{"compound": "triclinic ordered IrSn0.5Ge0.5Se4", "space_group": "P-1", "method": "LDA", "remark": "doubtful: it includes the strain energy of another functional's geometry", "excess enthalpy over a mechanical mixture of C2/m IrSnSe4 and C2/m IrGeSe4 [meV/atom]": 5.884}